Q: What does PBEsol give for Ca2YAgSe4 (space group P2/m)?
A: The calculated band-gap energy is 0.54 eV.

Task: estimate the HSE03+SOC result for the (001) Au3Cu2 surface (space group C2/m, No. 12) (t_film = 8.9 Å).
Answer: calculated band-gap energy 0.00 eV

Task: estimate the DD-RSH-CAM result for SnPt3S8 (space group P-3m1, No. 164).
Answer: calculated band-gap energy 1.41 eV

Task: estimate the HSE06 result for the (100) RaBe2P2 surface (space group I4/mmm, No. 139) (t_film = 9.4 Å).
Answer: calculated band-gap energy 0.73 eV